[r2SCAN] orthorhombic Cs2Se2S(111) surface (Pmn21, #31): surface energy = 0.17 J/m2
[r2SCAN] Sc3ON (R-3), (11-23) surface: surface energy = 1.16 J/m2
[LDA] tetragonal Pd5Zn2 intermetallic (I4/mmm, #139), (105) face: surface energy = 1.90 J/m2
[r2SCAN] orthorhombic MnIrSn intermetallic (Cmcm, #63), (001) face: surface energy = 1.30 J/m2
[r²SCAN+rVV10] CuSi2P3 (P31), (2-1-14) surface: surface energy = 1.10 J/m2
[r2SCAN] defect pyrochlore thallium metaniobate(311) surface: surface energy = 0.82 J/m2
[r²SCAN+rVV10] Ag2HgGeS4 (I-4), (100) surface: surface energy = 0.50 J/m2
[r2SCAN] monoclinic Ca2Pd2Sn intermetallic (C2/c, #15), (11-1) face: surface energy = 0.90 J/m2
[r2SCAN] cubic BeAlB (beryllium aluminum boride) (F-43m, #216), (110) face: surface energy = 1.89 J/m2
[r2SCAN] triclinic Y4Si3H4Br4F10(010) surface (P-1, #2): surface energy = 0.34 J/m2
[r2SCAN] tetragonal SmNi2P2 (samarium nickel phosphide) (I4/mmm, #139), (103) face, no spin: surface energy = 1.05 J/m2
[r2SCAN] trigonal Ta2VMn3 intermetallic (P-3m1, #164), (10-14) face, no spin: surface energy = 3.54 J/m2
[r2SCAN] rhombohedral ordered Ga0.2Al0.8N(11-20) surface (R3m, #160): surface energy = 2.40 J/m2
[r2SCAN] hexagonal Zr3Nb2Ge3 (zirconium niobium germanide) (P63/mcm, #193), (11-22) face: surface energy = 2.01 J/m2
[r²SCAN+rVV10] indium monophosphide(311) surface (remark: may be polar): surface energy = 1.03 J/m2; vs expt.: InP (F-43m): surface energy 0.86 J/m² ((110) face, fracture surface energy)
[r2SCAN] monoclinic AlCuSi2As4(110) surface (Pc, #7) (remark: may be polar): surface energy = 0.73 J/m2
[r2SCAN] rhombohedral AlZnAsS(11-20) surface (R3m, #160): surface energy = 0.66 J/m2
[r2SCAN] orthorhombic RbCuHfS3 (rubidium copper hafnium sulfide) (Cmcm, #63), (011) face: surface energy = 0.48 J/m2
[r2SCAN] rhombohedral MgTiB2O6(10-17) surface (R-3, #148): surface energy = 1.00 J/m2
[r2SCAN] tetragonal Nb2Ti2Ba3KO12(110) surface (P-4m2, #115): surface energy = 1.09 J/m2
[r²SCAN+rVV10] tetragonal ordered Na0.5Li1.5AgSb(100) surface (P-4m2, #115): surface energy = 0.62 J/m2
[r2SCAN] tetragonal CuFe4AlS8 (copper iron aluminum sulfide) (P-4, #81), (100) face: surface energy = 0.59 J/m2
[r2SCAN] Rb2CdZn2GeTe6 (P212121), (011) surface (remark: perhaps lowered by a distortion): surface energy = 0.20 J/m2
[r2SCAN] hexagonal molybdic anhydride(21-30) surface (P63/m, #176): surface energy = 0.34 J/m2
[r2SCAN] tetragonal MnCu3 intermetallic (P4/mmm, #123), (001) face: surface energy = 1.89 J/m2
[r2SCAN] half-Heusler FeTiSb(210) surface: surface energy = 1.64 J/m2
[r²SCAN+D4] orthorhombic hydrogen bromide(001) surface (Pnma, #62): surface energy = 0.10 J/m2
[r²SCAN+rVV10] tetragonal Sn2Ba3O5S2(100) surface (P4/mmm, #123): surface energy = 1.04 J/m2
[r2SCAN] monoclinic Sr3Ir2O8 (strontium iridium oxide) (P21/m, #11), (12-1) face: surface energy = 0.79 J/m2
[r2SCAN] cubic Y2Pd2O7 (yttrium palladium oxide) (Fd-3m, #227), (331) face (remark: may be polar): surface energy = 1.78 J/m2
[r2SCAN] HgCd3Sb3As2P3 (P21), (10-3) surface (remark: perhaps lowered by a distortion): surface energy = 0.42 J/m2
[r2SCAN] Ag3In8Ga (Pm-3m), (100) surface: surface energy = 0.62 J/m2